First-principles data

Cs3YTe3 (11-1) in No. 12; r2SCAN; specific surface energy 0.12 J/m2
LaCrTeO6 (10-10) in No. 163; r²SCAN+U; specific surface energy 1.29 J/m2
Fe4Ni5 (201) in No. 123; r2SCAN; specific surface energy 2.53 J/m2
pyrochlore Lu2Zr2O7 (211) in No. 227; r2SCAN (remark: perhaps lowered by a distortion); specific surface energy 1.39 J/m2
SrAcRh (001) in No. 59; r2SCAN; specific surface energy 0.25 J/m2
Sr3Mg8Cr(PO4)8 (102) in No. 2; r2SCAN; specific surface energy 0.55 J/m2
Ca2Pd3Ge (10-14) in No. 166; r²SCAN+rVV10; specific surface energy 1.27 J/m2
CaLa2SnO6 (10-14) in No. 148; r2SCAN (remark: perhaps lowered by a distortion); specific surface energy 0.96 J/m2
LaCuW2O8 (11-2) in No. 2; r2SCAN; specific surface energy 0.62 J/m2
Hf3TaRu4 (118) in No. 123; r2SCAN; specific surface energy 2.59 J/m2
SrLaNiRuO6 in Cm, (31-1) surface; r2SCAN; specific surface energy 1.35 J/m2
SrNd2Se4 in I-42d, (321) surface; r²SCAN+rVV10; specific surface energy 0.81 J/m2
La5Sb3 (10-12) in No. 193; r2SCAN; specific surface energy 0.76 J/m2
Be2Sn2AsP3 in C2, (101) surface; r2SCAN; specific surface energy 0.98 J/m2
BiInTe2 (21-34) in No. 166; r²SCAN+rVV10; specific surface energy 0.42 J/m2
ZrAsSe (001) in No. 129; r²SCAN+rVV10; specific surface energy 0.51 J/m2
Th3ScN (111) in No. 221; r2SCAN; specific surface energy 1.22 J/m2
MgBeSi2P4 in I-4, (102) surface; r2SCAN; specific surface energy 0.98 J/m2
CaMgSi (calcium magnesium silicide) in No. 62, (112)-oriented surface; r2SCAN; specific surface energy 0.95 J/m2
Hf4N3 (10-17) in No. 160; r2SCAN; specific surface energy 1.87 J/m2
ZrNb2C2 (010) in No. 71; r2SCAN; specific surface energy 2.15 J/m2
Ti7MoN8 (100) in No. 225; PBEsol; specific surface energy 1.46 J/m2
Ba2Ag2Te3 (40-3) in No. 12; r2SCAN (remark: perhaps lowered by a distortion); specific surface energy 0.33 J/m2
Zr3AgN (011) in No. 63; r2SCAN; specific surface energy 1.76 J/m2
Ca2GaSnN (011) in No. 11; r2SCAN; specific surface energy 0.65 J/m2
La5Pb4 (001) in No. 62; r²SCAN+rVV10; specific surface energy 0.97 J/m2
PbB2Se4 (111) in No. 14; r2SCAN; specific surface energy 0.17 J/m2
Li3LaPd2 in C2/m, (100) surface; r2SCAN; specific surface energy 0.75 J/m2
YMgCu10 in Pmmm, (001) surface; r2SCAN; specific surface energy 1.35 J/m2
Hf2SnN MAX phase in P63/mmc, (0001) surface; r2SCAN; specific surface energy 1.49 J/m2
ullmannite-type IrSbSe (211); r²SCAN+rVV10 (remark: may be polar); specific surface energy 1.72 J/m2
NiRh3Cd2 in R-3m, (02-21) surface, no spin; r2SCAN; specific surface energy 1.64 J/m2